Computed values

Crystal & Symmetry & Method & Remark & Result \\
\hline
1L PbI$_{2}$ contacted by Al (111) & - & r2SCAN+rVV10 with HSE06 band edges & this method failed a lab check: a barrier's change between two contacts, against spectra & hole barrier 2.66 eV \\
orthorhombic ScAlN$_{2}$ (110) [wurtzite (10-10)]/orthorhombic Sr$_{2}$Ta$_{2}$O$_{7}$ (010) stack & - & r2SCAN+rVV10 & - & work of separation 1.40 J/m²; shortest distance across 1.98 Å; interface dipole 1.13 eV \\
cubic HfC (100)/L12 VIr$_{3}$ (100) stack & - & r2SCAN+rVV10 & - & work of separation 3.98 J/m²; shortest distance across 2.05 Å; contact potential -1.02 eV \\
tetragonal InGaSb$_{2}$ (100) [zincblende (110)]/cubic GaAs (110) stack & - & r2SCAN+rVV10 & - & work of separation 0.704 J/m²; shortest distance across 2.39 Å; interface dipole -0.410 eV \\
Ca$_{2}$PI & R$\bar{3}$m & r2SCAN+rVV10 & - & net magnetic moment 0.00 μB per atom \\
PtSTe/MoTe$_{2}$ van der Waals heterostructure & - & r2SCAN+rVV10 with HSE06 band edges & - & electron barrier from the lower sheet into the upper -0.0483 eV \\
Cmcm ZrGe2(010) on Fm-3m SnF3(100) & - & r2SCAN+rVV10 & this method failed a lab check: work of separation & work of separation 1.75 J/m² \\
monoclinic Nb$_{2}$O$_{5}$ (100)/spinel Mg$_{2}$GeO$_{4}$ (111) stack & - & r2SCAN+rVV10 & - & work of separation 2.87 J/m²; shortest distance across 1.98 Å; interface dipole -0.468 eV \\
interface of GaSb with Zn$_{x}$Cd$_{1-x}$Te (x = 0.9375), (110) orientation, at the in-plane lattice constant of GaSb & - & HSE06 + spin-orbit coupling & this method failed a lab check: barrier for electrons & electron barrier from the first layer into the second 0.543 eV \\
cubic Y$_{2}$O$_{3}$ (110)/cubic SrTiO$_{3}$ (110) heterojunction & - & r2SCAN+rVV10 with HSE06 band edges & - & valence offset (film less substrate) 0.506 eV; conduction offset (film less substrate) 2.85 eV \\
ordered Mg$_{0.2}$Zn$_{0.8}$Se & I$\bar{4}$ & r2SCAN & - & shear modulus 27 GPa; Young's modulus 70 GPa \\
tetragonal PtS (112)/rhombohedral CaGa$_{2}$As$_{2}$ (10$\bar{1}$4) stack & - & r2SCAN+rVV10 & - & work of separation 1.73 J/m²; shortest distance across 2.40 Å; interface dipole 1.44 eV \\
tetragonal ScVO$_{4}$ (110)/orthorhombic CaSc$_{2}$O$_{4}$ (001) heterojunction & - & r2SCAN+rVV10 with HSE06 band edges & - & valence offset (film less substrate) -0.368 eV; conduction offset (film less substrate) -1.42 eV \\
film of amorphous Al$_{0.9}$Sn$_{0.1}$O$_{0.94}$N$_{0.4}$ on GaN & - & r2SCAN & a learned potential made the glass & insulator density 3.39 g/cm³; insulator's optical permittivity 3.38 \\
rhombohedral GeTe (11$\bar{2}$0)/rhombohedral NaNO$_{3}$ (10$\bar{1}$4) heterojunction & - & r2SCAN+rVV10 with HSE06 band edges & - & valence offset (film less substrate) 3.32 eV; conduction offset (film less substrate) -1.10 eV \\
cubic PbSe (110)/orthorhombic LaYO$_{3}$ (001) heterojunction & - & r2SCAN+rVV10 with HSE06 band edges & - & valence offset (film less substrate) 1.90 eV; conduction offset (film less substrate) -4.14 eV \\